DFT results

| formula | space group | case | method | result |
|---|---|---|---|---|
| Ba<sub>2</sub>LaRh | P4/nmm | - | PET-OMat-S (machine-learned potential) | ΔH<sub>f</sub> -0.33 eV/atom |
| BaLa2O4 | Cmcm | neutral La-on-Ba antisite, 28-atom cell, from the pure elements | PBEsol | ΔE<sub>f</sub> -0.20 eV |
| Zr<sub>4</sub>TiIn<sub>3</sub> | I4/mmm | (100) surface plane, 8.7 Å thin film | r²SCAN | surface formation energy 1.48 J/m² |
| fully lithiated graphite (LiC<sub>6</sub>) | - | (10-10) surface plane, 7.5 Å thin film | WC | DOS near E<sub>F</sub> (about ±0.2 eV) 0.303 states/eV per atom |